Calculated properties

1. Mg/Ta co-substituted wurtzite AlN with cation-site fractions of 25% Mg and 12.5% Ta, zero stress, one Al30Mg12Ta6N48 special quasirandom structure (SQS), single-domain: r²SCAN+rVV10 (remark: this method missed its lab check) piezoelectric charge constant d33 13.4 pm/V, piezoelectric charge constant d31 -4.7 pm/V, piezoelectric charge constant d15 -2.9 pm/V, effective piezoelectric coefficient d33,f of a clamped film along c 8.82 pm/V
2. ZnInGaO4 (R3m), Sr on Ga's site: r²SCAN with HSE06 band edges (remark: a further charge may be stable; this method missed its lab check) maximum stable charge state, q_max 0.00 e, lowest stable net charge -1 e
3. Ce-substituted Pbca HfO2 (antipolar orthorhombic), Ce/(all cations) = 6.25%, epitaxially strained to the (111) plane of the polar phase at -2% biaxial strain, in its own lowest-energy orientation, single Hf30Ce2O64 SQS: GGA-PBEsol (remark: not checked against measurements) calculated E_g (counting any defect levels) 2.4 eV
4. gaseous dmbd, 10 Pa in 100 Pa of N2, dmbd: 2,3-dimethylbutadiene: unimolecular rate theory on CCSD(T)//PBE0-D3(BJ) (remark: the same calculation in ωB97M-V missed its lab check on main-group rates; faster routes may be missing) decadic logarithm of the maximum total rate coefficient for single-step unimolecular decomposition in s⁻¹ at 100 °C -33.8, decadic logarithm of the maximum total rate coefficient for single-step unimolecular decomposition in s⁻¹ at 200 °C -22.4, decadic logarithm of the maximum total rate coefficient for single-step unimolecular decomposition in s⁻¹ at 300 °C -15.0, decadic logarithm of the maximum total rate coefficient for single-step unimolecular decomposition in s⁻¹ at 400 °C -9.8, lower bound on decomposition temperature T_dec, defined by a total one-step unimolecular rate of 0.01 s⁻¹ 635 °C
5. a C dangling bond (backed by three C, a C on a Si site of the top layer) near the interface of SiO2 on the polar faces of 4H-SiC (model 4), 1.1 Å into the 4H-SiC from interface 1, the Si face, (0001), of 4H-SiC against SiO2: r2SCAN meta-GGA (remark: one site in one model; the same calculation in HSE06 failed its lab check) position of the +1/0 charge transition level relative to the valence-band maximum of 4H-SiC 1.05 eV
6. surface reaction Al(C2H5)2(acac)(ads) → Al(C2H5)2(ads) + acac(ads) on Al/Co-terminated CoAl(110), acac: acetylacetonate: RPBE//rev-vdW-DF2 (remark: the program warned about an electronic state; DFT didn't follow the whole path) apparent activation energy relative to the gas-phase reactant 1.58 eV
7. one Br atom on freestanding N-doped porous graphene (one C₆ ring removed, N substituting for the 6 rim atoms): r²SCAN+rVV10 (remark: r2SCAN+rVV10 missed the one such barrier measured; may not be converged) transition-state energy for permeation relative to the free atom 0.18 eV, energy relative to ½ Br2 (at the transition state for passing through) 1.33 eV
8. first transition state in the aqueous cleavage of the Si-N bond of Si(NH2)3-N(SiH3)2 (a cluster model of silicon nitride) by water, 3 further explicit waters, in pure water, associative path; at this point: Si-O forms: B3LYP-D4/C-PCM silicon–nitrogen separation along the bond to the leaving group 1.754 Å, magnitude of the unstable-mode frequency 115 cm^-1, internuclear distance of the nascent Si–O bond 2.650 Å, entering group–reaction centre–leaving group angle 174 degrees
9. clean Pd(111) surface, etch step ClF3(g) → ClF2 (on 3 Pd) + F (on 3 Pd) (ClF3 breaking its Cl-F bond), 1.05 nm² supercell: r²SCAN+rVV10 (remark: r2SCAN+rVV10's magnetism here may be an artefact) ZPVE correction to ΔE_rxn (product relative to separated reactants) -0.03 eV
10. gas-phase dissociative ionization e⁻ + SiMe2(OEt) → SiMe(OEt)⁺ + CH3 + 2 e⁻: PBE0-D3(BJ)//ωB97X-D3(BJ) (remark: not checked against measurements) thermochemical onset at 0 K 9.98 eV
11. D022 Al3Hf, D0₂₂ phase: RPBE (remark: not checked against measurements) ρ₀λ product along a (constant mean free path approximation) 15.1 ×10⁻¹⁶ Ω m², product of bulk resistivity and electron mean free path for current along c, with constant mean free path 16.4 ×10⁻¹⁶ Ω m², product of bulk resistivity and electron mean free path, averaged over current directions, with constant mean free path 15.5 ×10⁻¹⁶ Ω m²
12. α-quartz O2Si, Te substitutional on O (TeO), net magnetization 1 μB (q = +3), 2 μB (q = +2): r2SCAN meta-GGA (remark: it has rearranged away from the named sites; an unsure charge correction; one charge would lose its carrier to a band) mass-weighted atomic displacement between the relaxed +3 and +2 charge states 7.89 amu^½ Å, maximum ionic displacement between the +3 and +2 charge states 0.57 Å
13. gas-phase reaction Y(hfac)3 → Y(hfac)2 + hfac, hfac: hexafluoroacetylacetonato: PBE0-D3(BJ) d_reactant(Y-O), leaving ligand 2.247 Å, Σ(Wiberg-Mayer bond orders) to the leaving ligand 0.84, QTAIM charge of the leaving ligand in the reactant -0.79 e, electronic dissociation energy to unrelaxed fragments 603 kJ mol⁻¹
14. gas-phase dissociative ionization e⁻ + GeMe2Cl2 → GeMeCl2⁺ + CH3 + 2 e⁻: ωB97M-V//ωB97X-D3(BJ) (remark: not checked against measurements) thermochemical onset at 0 K 11.02 eV
15. S substituting for Sc at the coincidence interface of Al3Sc(111) with two sheets of graphene, area per solute 0.87 nm², commensurate at 3:16 surface cells, twist angle of 30°, in-plane strains of 1.8% and 1.8% in the graphene: rev-vdW-DF2 (remark: the same calculation in r2SCAN missed its lab check; an idealized interface, with no sites tried inside the graphene) Rice-Wang embrittlement energy per solute atom, signed negative for embrittlers and positive for cohesion enhancers, solute ending up on the Al3Sc fracture surface -0.09 eV
16. aluminum- and scandium-doped Pca2_1 Hf0.5Zr0.5O2 with the two dopants on 6.25% and 6.25% of the cation sites respectively and 3.12% of the O sites vacant for charge compensation, stress-free, Hf14Zr14Al2Sc2O62 SQS supercell, one configuration: HSE06 on r²SCAN+rVV10 geometries (remark: not checked against measurements; a more distorted form of the stress-free polar phase is lower) calculated E_g (counting any defect levels) 5.1 eV
17. clean amorphous HfO2 surface, reaction Hf(hfac)2* + Hhfac(g) → Hf(hfac)3* + H* (on O) at a top Hf atom (originally bonded to 5 O), 1.19 nm² supercell: r²SCAN+rVV10 (remark: not checked against measurements; a state may be metastable; crowded by its periodic images; one patch of a glass that a learned potential made) ΔE_rxn for the ligand-uptake step -1.61 eV
18. a-SiBCN containing 8 at.% H (Si28B24N54C8H10 cell), reaction Si-C + HBr → Si-Br + H-C of one molecule with one Si-C bond, in the product state for a single 1.93 Å bond selected for its low transition-state energy, attacked Si coordinated by 3 N and 1 C, leaving C by 2 B and 2 Si at 95°, 112° and 129° to that bond: r²SCAN+rVV10 (remark: the glass is a bond-switching model) distance between the attacked Si and the leaving C 3.00 Å, distance from the molecule-derived Br to the attacked Si site 2.27 Å, distance between the Br of the molecule and the transferred H 2.48 Å, C···H distance (leaving atom to transferred atom) 1.10 Å
19. Si(100)-(2×1):H,OH with one of each on every dimer and all OH along the same edge of the row, B atom (bonded to 3 Cl, and to O of the surface) of intact adsorbed BCl3, surface concentration Γ = 0.85 nm⁻²: r²SCAN+rVV10 (remark: at best metastable, as a reacted form is lower) shortest B–Cl bond length 1.81 Å, largest bonded B–Cl distance 1.86 Å, boron–oxygen bond distance to the surface 1.52 Å, Δz above the uppermost heavy atom of the adsorbate-free surface 1.1 Å
20. zinc-blende BP (F-43m, #216), O substitutional on P (OP), N_defect = 1e20 cm^-3, charge state +1, free-carrier scattering omitted: r²SCAN + T-matrix and Boltzmann transport (remark: this method missed its lab check on dopants that give free carriers) phonon thermal conductivity k_ph at 300 K for a Casimir length of 20 nm 26.6 W/m-K, phonon thermal conductivity k_ph at 300 K for a Casimir length of 100 nm 60.3 W/m-K, phonon thermal conductivity k_ph at 300 K for a Casimir length of 1000 nm 117 W/m-K
21. reactant-side complex on the gas-phase pathway from WCl5 + cyclo[OSiH2OSiH2] to W(OSiH2OSiH2Cl)Cl4, doublet; second reactant: a molecular model of a siloxane ring of two Si; surface modeled: silica: ωB97X-D3(BJ) Si-Cl bond distance (bond that forms during the reaction) 3.12 Å, Si-Cl MBO (bond formed on reaction) 0.10
22. clean Mo(110) surface, tricarbonyl(cycloheptatriene)molybdenum adsorbed on a full inhibitor layer of butylphosphonic acid (bound by BuPO3H2 → PC4H10O3* + ½ H2; 5.9 per nm²), less one molecule per cell,, 1.54 nm² supercell, gas pressure 10 Pa: transition-state theory on optB88-vdW//r²SCAN+rVV10 (remark: not checked against measurements; the reference layer relaxed to a lower form; with estimated vibrations) base-10 logarithm of the equilibrium fractional coverage of the intact adsorbate at 250 °C, without reactions -7.6
23. wurtzite GaN, Mg-B pair (MgGa–BGa), q = -1: r2SCAN meta-GGA (remark: such values missed their lab check) initial-state N 1s BE shift vs. pristine bulk (one atom, 1.0 Å from defect center) -0.93 eV, N 1s binding-energy shift from the defect-free crystal in the initial-state approximation (average of 2 atoms 2.3 Å from the defect center) -0.18 eV, initial-state N 1s BE shift vs. pristine bulk (one atom at 2.6 Å from the defect center, lower-valued of 2 distinct environments there) -1.20 eV, initial-state N 1s core-level binding energy shift relative to the pristine crystal for an atom 2.6 Å from the defect center (higher value of 2 inequivalent site types at that distance) -1.14 eV, initial-state N 1s BE shift vs. pristine bulk (one atom, 3.1 Å from defect center) -0.15 eV, initial-state N 1s BE shift vs. pristine bulk (one atom, 3.5 Å from defect center) -1.06 eV
24. 4H-SiC (P63mc), Rh on Si's site, 4H polytype, hexagonal (h) Si site, charge +1: r2SCAN meta-GGA smallest eigenvalue of the on-site force-constant matrix of Rh 20.0 eV/Å², on-site IFC of Rh (intermediate axis) 20.0 eV/Å², on-site force constant of Rh along the stiffest direction 20.1 eV/Å²